Task: estimate the r2SCAN result for TaAgAu2 (P4/mmm).
Answer: bulk modulus 156 GPa